DFT results

Y3AgAl3Si2 (P-62m)
functional: r2SCAN
states at the Fermi level per eV per atom of its element (Y 4d): 0.61
states at the Fermi level per eV per atom of its element (Ag 4d): 0.13
states at the Fermi level per eV per atom of its element (Al 3p): 0.25
states at the Fermi level per eV per atom of its element (Si 3p): 0.26

Pd3Au2Ga (Cmmm)
functional: r2SCAN
states at the Fermi level per eV per atom of its element (Pd 4d): 0.19
states at the Fermi level per eV per atom of its element (Au 5d): 0.087
states at the Fermi level per eV per atom of its element (Ga 4s): 0.049
states at the Fermi level per eV per atom of its element (Ga 4p): 0.32

Pd2CrSe2 (Ibam)
functional: r2SCAN
states at the Fermi level per eV per atom of its element (Pd 4d): 0.25
states at the Fermi level per eV per atom of its element (Cr 3d): 0.44
states at the Fermi level per eV per atom of its element (Se 4p): 0.23

Ba2LaRh4Sb3 (P-4m2)
functional: r2SCAN
states at the Fermi level per eV per atom of its element (Ba 5d): 0.50
states at the Fermi level per eV per atom of its element (La 5d): 0.30
states at the Fermi level per eV per atom of its element (La 4f): 0.048
states at the Fermi level per eV per atom of its element (Rh 4d): 0.57
states at the Fermi level per eV per atom of its element (Sb 5s): 0.023
states at the Fermi level per eV per atom of its element (Sb 5p): 0.46